DFT results

Task: estimate the GFN1-xTB (tight binding) result for trigonal ordered InP0.25As0.75 (No. 156).
Answer: G_Hill 16.33 GPa, Hill-averaged Young's modulus 44.67 GPa, elastic tensor component C11 78.81 GPa, elastic tensor component C12 47.18 GPa, elastic tensor component C13 38.81 GPa and elastic tensor component C33 100.3 GPa

Q: What does SOGGA give for trigonal PbRuTeO6 (No. 149)?
A: The G_Hill is 44.47 GPa, the Hill-averaged Young's modulus is 116.4 GPa, the elastic tensor component C11 is 222.4 GPa, the elastic tensor component C12 is 117.7 GPa, the elastic tensor component C13 is 61.39 GPa and the elastic tensor component C33 is 98.90 GPa.

Q: What does PET-OMAD-S+D3(BJ) (machine-learned potential) give for KLiTlTaSe4 (I222)?
A: The G_Hill is 11.14 GPa, the Hill-averaged Young's modulus is 29.29 GPa, the Poisson's ratio ν_H in the Hill approximation is 0.315, the longitudinal acoustic velocity (polycrystalline average) is 2.563 km/s, the polycrystalline transverse sound velocity is 1.333 km/s and the Debye temperature from elastic constants is 152.4 K.

Task: estimate the MACE-MPA-0 (machine-learned potential) result for trigonal Be5MgS4Te2 (No. 156).
Answer: G_Hill 33.47 GPa, Hill-averaged Young's modulus 86.15 GPa, elastic tensor component C11 111.9 GPa, elastic tensor component C12 46.34 GPa, elastic tensor component C13 37.39 GPa and elastic tensor component C33 142.5 GPa

Q: What does PBE0 give for K2TiF4Cl2 (C2/m)?
A: The G_Hill is 8.86 GPa, the Hill-averaged Young's modulus is 22.57 GPa, the highest Γ-point phonon frequency of the simulation cell is 602.2 cm-1, the Poisson's ratio ν_H in the Hill approximation is 0.274, the longitudinal acoustic velocity (polycrystalline average) is 3.380 km/s and the polycrystalline transverse sound velocity is 1.887 km/s.

Task: estimate the DFT-PBEsol result for Mg2ZnHg3Se3Te3 (Cm).
Answer: G_Hill 14.35 GPa, Hill-averaged Young's modulus 38.80 GPa, Poisson's ratio ν_H in the Hill approximation 0.352, longitudinal acoustic velocity (polycrystalline average) 3.178 km/s, polycrystalline transverse sound velocity 1.517 km/s and Debye temperature from elastic constants 164.1 K

Task: estimate the PET-OMat-S (machine-learned potential) result for NbW4VC6 (P-6m2).
Answer: G_Hill 218.8 GPa, Hill-averaged Young's modulus 540.9 GPa, elastic tensor component C11 621.2 GPa, elastic tensor component C12 184.9 GPa, elastic tensor component C13 163.3 GPa and elastic tensor component C33 827.4 GPa

Q: What does MACE-MPA-0 (machine-learned potential) give for Na2Hf2O5 (C2/m)?
A: The G_Hill is 22.43 GPa, the Hill-averaged Young's modulus is 58.07 GPa, the Poisson's ratio ν_H in the Hill approximation is 0.294, the longitudinal acoustic velocity (polycrystalline average) is 3.799 km/s, the polycrystalline transverse sound velocity is 2.050 km/s and the Debye temperature from elastic constants is 266.6 K.

Task: estimate the DFT-PBEsol result for orthorhombic Cs2HgI (No. 63).
Answer: G_Hill 3.64 GPa, Hill-averaged Young's modulus 9.24 GPa, Poisson's ratio ν_H in the Hill approximation 0.270, longitudinal acoustic velocity (polycrystalline average) 1.587 km/s, polycrystalline transverse sound velocity 0.890 km/s and Debye temperature from elastic constants 78.20 K

Q: What does PET-OMat-S (machine-learned potential) give for CaSrZnN2 (I4mm)?
A: The G_Hill is 39.76 GPa, the Hill-averaged Young's modulus is 100.5 GPa, the elastic tensor component C11 is 122.1 GPa, the elastic tensor component C12 is 28.23 GPa, the elastic tensor component C13 is 41.83 GPa and the elastic tensor component C33 is 190.6 GPa.

Task: estimate the Stillinger-Weber (force field) result for Hg4ZnS4Se (R3m).
Answer: G_Hill 25.95 GPa, Hill-averaged Young's modulus 69.26 GPa, elastic tensor component C11 108.0 GPa, elastic tensor component C12 52.63 GPa, elastic tensor component C13 48.93 GPa and elastic tensor component C33 111.5 GPa

Task: estimate the PET-OMAD-S (machine-learned potential) result for orthorhombic Pb7HgTe8 (No. 47).
Answer: G_Hill 16.14 GPa, Hill-averaged Young's modulus 42.92 GPa, Poisson's ratio ν_H in the Hill approximation 0.330, longitudinal acoustic velocity (polycrystalline average) 2.736 km/s, polycrystalline transverse sound velocity 1.379 km/s and Debye temperature from elastic constants 144.0 K

Q: What does PET-OMAD-S (machine-learned potential) give for L12 Ni3Sn (Pm-3m)?
A: The G_Hill is 83.64 GPa, the Hill-averaged Young's modulus is 216.2 GPa, the elastic tensor component C11 is 259.3 GPa, the elastic tensor component C12 is 131.1 GPa, the elastic tensor component C44 is 99.94 GPa and the highest Γ-point phonon frequency of the simulation cell is 274.0 cm-1.

Task: estimate the DFT-r2SCAN result for tetragonal In2SnSe (No. 122).
Answer: G_Hill 17.25 GPa, Hill-averaged Young's modulus 45.31 GPa, elastic tensor component C11 53.17 GPa, elastic tensor component C12 34.73 GPa, elastic tensor component C13 32.65 GPa and elastic tensor component C33 58.02 GPa

Q: What does SevenNet-l3i5 (machine-learned potential) give for orthorhombic TiPd3Au2 (No. 65)?
A: The G_Hill is 38.39 GPa, the Hill-averaged Young's modulus is 105.4 GPa, the Poisson's ratio ν_H in the Hill approximation is 0.373, the longitudinal acoustic velocity (polycrystalline average) is 3.814 km/s, the polycrystalline transverse sound velocity is 1.718 km/s and the Debye temperature from elastic constants is 228.0 K.

Task: estimate the EAM (force field) result for tetragonal CoNi4Al5 (No. 123).
Answer: G_Hill 25.32 GPa, Hill-averaged Young's modulus 70.43 GPa, elastic tensor component C11 112.7 GPa, elastic tensor component C12 104.9 GPa, elastic tensor component C13 104.7 GPa and elastic tensor component C33 112.6 GPa